DFT results

crystal  symmetry  case  method  remark  result
Cd5S3Te2  Cm, no. 8  Br_Te defect, 1-in-6 replacement  r2SCAN  -  ΔE_sub 0.27 eV
Al2RhIr (110) surface  Fm-3m, no. 225  film thickness 10.5 Å  BEEF-vdW  -  E_vac − E_F 5.17 eV
Ti5CuSb2  C2/c  -  r2SCAN  -  a-axis length 11.59 Å; lattice parameter b 10.40 Å; lattice parameter c 5.127 Å
Ag3AuBa3 (001) surface  C2/m, no. 12  film thickness 15.9 Å  r²SCAN+SOC  -  E_vac − E_F 2.43 eV
olivine CoPO4  -  As_P defect, doped with 12.5% arsenic  HSE06  not the ground state  calculated widest gap in the density of states around E_F 2.788 eV; calculated E_gap (HOMO-LUMO) 2.788 eV; total magnetization of the cell 32 Bohr magnetons; maximum local spin moment 3.173 Bohr magnetons
SnLiAs  R-3m, no. 166  -  PBEsol  -  a-axis length 4.201 Å; lattice parameter c 25.61 Å; crystal density 5.105 g/cc; average nearest-neighbour interatomic distance 2.671 Å; minimum interatomic distance 2.608 Å
Mg2MnCl6  C2/m  sheet, 1 layer  rVV10  -  IP 6.51 eV
AuNaSe2  P21/c, no. 14  neutral O_i defect, supercell size: 32 atoms, reference: pure elements  r²SCAN+D3(BJ)  doubtful: it includes the strain energy of another functional's geometry  formation energy E_f -0.87 eV
TaV3Te8  R-3m  sheet, 1 layer  rev-vdW-DF2  doubtful: the cells may differ in a second way, such as a distortion that only some of them made, so their differences needn't come from the stated change  energy of cleavage 0.38 J m-2
SnZrMoHfSe8  P-1, no. 2  -  optB88-vdW  -  near-Fermi-level density of states (DOS, window half-width ≈ 0.4 eV) 0.455 states/eV per atom
Mo6BiSe8  R-3  neutral Mo vacancy, 30-atom cell, from the pure elements  r2SCAN  -  formation energy E_f 2.05 eV
IrZrHf2N  Cmcm, no. 63  Sn_Ir defect, 1-in-6 replacement  HSE06  -  near-Fermi-level density of states (DOS, window half-width ≈ 0.4 eV) 0.392 states/eV per atom